DFT results

compound; space group; case; theory; remark; result
FeNbO₆Pb₂; No. 225; -; PBEsol; -; formation energy per atom -1.7 eV per atom
ilmenite-type sodium manganese trichloride; -; neutral point defect V_Cl, 30 atoms per supercell; AM05; -; "net spin magnetic moment per cell 29 Bohr magnetons; maximum local spin moment 4.468 Bohr magnetons"
In3Ga2P4Sb; Cm; -; r²SCAN+D3(BJ)-ATM; doubtful: it includes the strain energy of another functional's geometry; formation energy per atom -0.3 eV per atom
CGe₁₀Si₅; No. 1; neutral point defect V_Si (site 3 of 5), 32 atoms per supercell; PBEsol; doubtful: it relaxed to a cell whose proportions differ from the given one's by over 8%; DOS near E_F (about ±0.4 eV) 0.197 states/eV per atom
CaGeSr; No. 129; point defect Y_Ca, on 1 of 8 sublattice sites; r²SCAN; -; "a 4.945 Å; c-axis length 7.755 Å; mean dopant-site bond length (CN = 4) 2.953 Å; volumetric strain based on volume per atom 0.031 %"
Y6SiAs2Se3; C2/m; neutral Se-on-As antisite, 36-atom cell; r²SCAN+SOC; -; DOS near E_F (about ±0.4 eV) 0.291 states/eV per atom
(110) Heusler PbPd₂Sc surface; -; 7.0 Å thick; LDA; doubtful: it includes the strain energy of another functional's geometry; surface formation energy 1.3 J/m2
RuAl2; Fddd; -; SevenNet-l3i5 (machine-learned potential); -; volume per atom 14 Å³ per atom
(110) cubic potassium cesium antimonide surface; -; 6.0 Å thick; MACE-MPA-0 (machine-learned potential); -; surface formation energy 0.2 J/m2
InRh₂Sn; -; (100) film, parent-cubic {110} orientation, thickness of about 9 Å, with replacement of the outermost indium by gallium; vdW-DF3-opt1; -; calculated E_gap 0.0 eV
Hf2VC3; I4/mmm; (001) surface, 13.3 Å film; HSE12s; -; vacuum work function 3.4 eV
(110) GeRu₂Sn surface; No. 123; 4.4 Å thick; optB88-vdW; -; surface formation energy 1.3 J/m2
AsCa₂Rh₃; No. 166; -; SOGGA; -; DOS near E_F (about ±0.4 eV) 0.556 states/eV per atom
AuPtTi; No. 107; neutral point defect V_Pt, 27 atoms per supercell; v2-sregTM; doubtful: the average over energy may be far from the value at the Fermi level itself, and can even change the other way; DOS near E_F (about ±0.4 eV) 0.481 states/eV per atom
yttrium selenide fluoride; No. 187; -; PBEsol; -; "elastic modulus C13 44.08 GPa; elastic modulus C33 164.2 GPa; elastic modulus C44 47.38 GPa; Poisson's ratio from the Hill-averaged bulk and shear moduli 0.285"
KTaO3; C2/c; (010) surface, 10.6 Å film; HSE06; -; surface formation energy 0.6 J/m2
nickel(II) pyrovanadate; No. 12; -; LDA; -; maximum local spin moment 1.485 Bohr magnetons
(10-10) K₄Sb₂Zn surface; No. 166; 8.6 Å thick; PBEsol; -; ionization potential 2.4 eV
CoNi3Ge2Si2; Amm2; neutral H interstitial, 32-atom cell; r²SCAN+SOC; -; DOS near E_F (about ±0.4 eV) 0.204 states/eV per atom
InIr₂Sc; No. 123; point defect Pd_Ir, on 1 of 16 sublattice sites; PBEsol; -; DOS near E_F (about ±0.4 eV) 0.255 states/eV per atom
Hf₂InN; No. 160; -; r²SCAN; -; formation energy per atom -1.1 eV per atom
Ba₂O₆RuSn; No. 225; neutral point defect Snᵢ, 30 atoms per supercell; r²SCAN; -; "DOS near E_F (about ±0.4 eV) 0.182 states/eV per atom; spin polarisation near the Fermi level -90.56 %; net spin magnetic moment per cell 4.001 Bohr magnetons; maximum local spin moment 1.162 Bohr magnetons"
(101) CuRh₅ surface; No. 123; 10.4 Å thick; r²SCAN+SOC; -; vacuum work function 4.7 eV
As₂Ba₆Pt; No. 2; -; vdW-DF2; -; DOS near E_F (about ±0.4 eV) 0.753 states/eV per atom
Mg₄SSe₃; No. 221; -; r²SCAN; doubtful: it includes the strain energy of another functional's geometry; ΔH_mix relative to MgSe (Fm-3m) and MgS (Fm-3m) 15.71 meV/atom
uranium dodecaboride; No. 225; -; PBEsol; -; DOS near E_F (about ±0.4 eV) 0.334 states/eV per atom
(11-20) AsCa₂Cu₂P surface; No. 187; 8.1 Å thick; N12-SX; -; calculated E_gap 1.4 eV
AsFeNi; No. 189; point defect Co_Ni, on 1 of 9 sublattice sites; r²SCAN; "not the ground state; doubtful"; substitutional energy 0.2 eV
orthorhombic copper cadmium germanium sulfide; -; point defect Hg_Cd, on 1 of 4 sublattice sites; r²SCAN; -; substitutional energy 1.2 eV
Mg4AlSn; P4/mmm; neutral Al vacancy, 24-atom cell; r²SCAN; -; "mean radial displacement of the defect's first coordination shell (positive outward) 0.053 Å; maximum displacement of a host atom from its unrelaxed position 0.058 Å"
Ga6P2As3Sb; Pmm2; -; PBEsol; -; "calculated largest E_g near the Fermi energy 0.246 eV; calculated HOMO-LUMO gap 0.246 eV"
AgCu3Al3; R3m; -; HSE06; -; calculated E_gap 0.0 eV